DFT results

| formula | space group | functional | theoretical minimum direct band gap with spin-orbit coupling [eV] | observed |
|---|---|---|---|---|
| orthorhombic AgAlCs2Sb2 | Ibam, #72 | r2SCAN+rVV10 | 0.30 | - |
| Tl2CaCl3F | Immm | r2SCAN+rVV10 | 3.22 | - |
| tetragonal K2LiS4Sb | I-42m, #121 | r2SCAN+rVV10 | 2.76 | - |
| tetragonal H2PoSr2 | I4/mmm, #139 | r²SCAN | 1.32 | - |
| trigonal PoSe2Sr3 | P-3m1, #164 | r2SCAN+rVV10 | 1.85 | - |
| C4H6HgN8 | I41/a | r2SCAN+rVV10 | 4.18 | - |
| orthorhombic BaO8PbS2 | Pmc2_1, #26 | r²SCAN | 4.43 | - |
| monoclinic Ag2CdF6Pb | P2_1/c, #14 | r²SCAN | 3.11 | - |
| rhombohedral Li3O8PdTl3 | R-3m, #166 | r²SCAN | 1.36 | - |
| tetragonal AuCa2LiN2 | P4_2/mnm, #136 | r²SCAN | 0.98 | - |
| triclinic SSbSeTl | P-1, #2 | r2SCAN+rVV10 | 1.11 | - |
| monoclinic As3HfNa5 | P2_1/c, #14 | r²SCAN | 1.25 | - |
| rhombohedral Cl6K2ScTl | R3, #146 | r2SCAN+rVV10 | 3.74 | - |
| orthorhombic GeN2Ra | Cmce, #64 | r²SCAN | 2.47 | - |
| orthorhombic Ac2S5Sn | Pbam, #55 | r²SCAN | 0.29 | - |
| monoclinic Cl8K2Po | C2/m, #12 | r2SCAN+rVV10 | 2.69 | - |
| monoclinic Co2NbSn2Ta | Pm, #6 | r²SCAN | 1.21 | - |
| rhombohedral BiI6KTl2 | R3, #146 | r2SCAN+rVV10 | 1.79 | - |
| cubic BiRb3Se3 | P2_13, #198 | r2SCAN+rVV10 | 2.09 | - |
| monoclinic AgBr4I | C2/c, #15 | r2SCAN+rVV10 | 1.65 | - |
| triclinic C11H11ClN5O7Re | P-1, #2 | r2SCAN+rVV10 | 3.81 | - |
| orthorhombic Bi2Te3 | Pnma, #62 | r2SCAN+rVV10 | 0.26 | Bi2Te3 (R-3m): smallest direct gap 0.18 eV |
| AuTaF6 | R-3 | r²SCAN | 2.01 | - |
| trigonal Bi2Cs2Ga2O7 | P-3m1, #164 | r²SCAN | 3.76 | - |
| tetragonal F12HI2K | I4/mcm, #140 | r²SCAN | 5.17 | - |
| monoclinic Ca2N4SnZr | P2/m, #10 | r²SCAN | 1.57 | - |
| monoclinic Na2O8P2Th | C2/c, #15 | r²SCAN | 5.51 | - |
| tetragonal Cs2F5HfORb | I4mm, #107 | r²SCAN | 5.19 | - |
| monoclinic BaHfO7Si2 | C2, #5 | r²SCAN | 5.62 | - |
| monoclinic K2NaPaSe4 | P2/m, #10 | r2SCAN+rVV10 | 1.38 | - |
| cubic Br6Cs2MgPb | Fm-3m, #225 | r2SCAN+rVV10 | 3.37 | - |
| trigonal F2HfO6P2 | P-3m1, #164 | r2SCAN+rVV10 | 5.44 | - |